First-principles data

We ran ωB97M-V/SMD//B3LYP-D4 on the third transition state in the aqueous cleavage of the Si-Si bond of SiF3-SiH3 (a cluster model of silicon) by water (helped by NH3) (3 further explicit waters, etchant at 1 mol/L, associative path; at this point: 2 H transfers) and found that its IAO partial charge of the central Si is 2.10 e and its leaving-silicon IAO charge is -0.10 e.
When the third transition state in the aqueous cleavage of the Si-Si bond of Si(NH2)3-SiH3 (a cluster model of silicon-rich nitride) by OH⁻ (3 further explicit waters, etchant at 1 mol/L, associative path; at this point: H transfer) is calculated with ωB97M-V/SMD//B3LYP-D4, the IAO partial charge of the central Si is 1.77 e and the leaving-silicon IAO charge is 0.00 e.
When the third transition structure on the aqueous F⁻ pathway for Si-Sn bond breaking in SiH2(OH)-SnH3 as a cluster model of SiGeSn (3 further explicit waters, etchant at 1 mol/L, associative path; at this point: H transfer) is calculated with ωB97M-V/SMD//B3LYP-D4, the IAO partial charge of the central Si is 1.42 e and the leaving-tin IAO charge is 0.17 e.
When TS3 of aqueous Si-Ge bond cleavage in SiH2(OH)-GeH3 (a SiGe cluster model) by HF2⁻ with NH4⁺ (3 further explicit waters, etchant at 1 mol/L, its parts already together, associative path; at this point: 3 H transfers) is calculated with ωB97M-V/SMD//B3LYP-D4, the IAO partial charge of the central Si is 1.41 e and the leaving-germanium IAO charge is -0.12 e.
We ran ωB97M-V/SMD//B3LYP-D4 on the third transition state in the aqueous cleavage of the Si-Si bond of SiH(OH)-SiH2 in the ring SiH(OH)(SiH2)5 (a cluster model of amorphous silicon) by F⁻ (3 further explicit waters, etchant at 1 mol/L, associative path; at this point: H transfer) and found that its IAO partial charge of the central Si is 1.28 e and its leaving-silicon IAO charge is -0.15 e.
When the third transition state in the aqueous cleavage of the Si-Si bond of SiH(SiH3)2-SiH3 (a cluster model of silicon) by F⁻ (1 further explicit water, etchant at 1 mol/L, associative path; at this point: Si-O forms and H transfer) is calculated with ωB97M-V/SMD//B3LYP-D4, the IAO partial charge of the central Si is 0.74 e, the leaving-silicon IAO charge is -0.07 e and the bond order (Wiberg) of the nascent Si–O bond is 0.32.
We ran ωB97M-V/SMD//B3LYP-D4 on the fourth first-order saddle point for rupture of the Si-Ge bond of the Si(OH)F2-GeH3 cluster (a model of SiGe) by HF2⁻ in aqueous solution (3 further explicit waters, etchant at 1 mol/L, associative path; at this point: H transfer) and found that its IAO partial charge of the central Si is 2.08 e and its leaving-germanium IAO charge is -0.37 e.